Crystal, Space group, Method, Mean atomic volume [Å³ per atom]
C2LaZn3, P6/mmm, PBEsol, 13.3